Calculated properties

PtNiGe2 in P2_1/m by LDA -> density of states within about 0.2 eV of the Fermi energy 0.383 states/eV per atom
Ta2VC3 in Immm, (001) facet, 14.0 Å thick by PBE -> density of states within about 0.2 eV of the Fermi energy 0.571 states/eV per atom
In2Te2S in Cm by LDA -> density of states within about 0.2 eV of the Fermi energy 0.133 states/eV per atom
Te, (0001)-oriented slab, around 14 angstroms thick, outermost tellurium swapped out for sulfur by PBE -> density of states within about 0.2 eV of the Fermi energy 0.307 states/eV per atom